Simulation summary

Calculations on SrCaSn3O8 [Cm] with LDA (remark: doubtful: it includes the strain energy of another functional's geometry) yield a formation energy of -2.52 eV per atom.

With r2SCAN+D3(BJ), we obtain for HfV2SSe5 [P3m1] a formation energy of -1.09 eV per atom.

Calculations on AuGa [Pnma] with LDA (remark: doubtful: it includes the strain energy of another functional's geometry) yield a formation energy of -0.25 eV per atom.

With r2SCAN, we obtain for Na6OS2 [P-3m1] a formation energy of -1.24 eV per atom.

With PET-OMat-S (machine-learned potential), we obtain for TaPtGa [P6_3/mmc] a formation energy of -0.50 eV per atom.

With r2SCAN, we obtain for Li2AgSn [F-43m] a formation energy of -0.39 eV per atom.

Calculations on ScLiGaAl [Pmmm] with AM05 yield a formation energy of -0.38 eV per atom.

Calculations on Rb2AuCl [R-3m] with RPA@r2SCAN yield a formation energy of -1.26 eV per atom.

With PBEsol, we obtain for RuRh2Zn [P4/mmm] a formation energy of -0.16 eV per atom.

With PET-OMat-S (machine-learned potential), we obtain for Ag2ZnCl4 [I-42m] a formation energy of -0.92 eV per atom.

Calculations on CdAlAsO [Pca2_1] with MACE-MPA-0+D3(BJ) (machine-learned potential) yield a formation energy of -0.97 eV per atom.

With r2SCAN, we obtain for BaAl3Si [I4mm] a formation energy of -0.28 eV per atom.

Calculations on Mg4AuCu [I422] with TM yield a formation energy of -0.20 eV per atom.

With optB88-vdW, we obtain for BaPtInSn2 [Imm2] a formation energy of -0.61 eV per atom.

With PBEsol, we obtain for KAg2AlF6 [Fm-3m] a formation energy of -2.21 eV per atom.

Calculations on NaHSe [P2_1/m] with LDA (remark: doubtful: it includes the strain energy of another functional's geometry) yield a formation energy of -0.61 eV per atom. In experiments on NaHSe (phase not stated), the formation enthalpy is -27.8 kcal/mol (298 K).

With r2SCAN+rVV10, we obtain for YRh2NiB [P4/mmm] a formation energy of -0.74 eV per atom.

With LDA, we obtain for ZnCdN4F4 [C2/m] (remark: doubtful: it includes the strain energy of another functional's geometry) a formation energy of -1.41 eV per atom.

With PBEsol, we obtain for Ti4WRu3 [P4/mmm] a formation energy of -0.56 eV per atom.

With PBEsol, we obtain for MnRhTe [F-43m] a formation energy of -0.16 eV per atom.

With MACE-MPA-0 (machine-learned potential), we obtain for BeZnTeSe [P1] a formation energy of -0.52 eV per atom.

With PBEsol+D3, we obtain for In2AlAsSb2 [I-4m2] a formation energy of -0.12 eV per atom.

With HSE06, we obtain for HfTaWMo [Pm] (remark: doubtful: it includes the strain energy of another functional's geometry) a formation energy of 0.08 eV per atom.

With MS1, we obtain for ZrW2Si6 [C222] a formation energy of -0.20 eV per atom.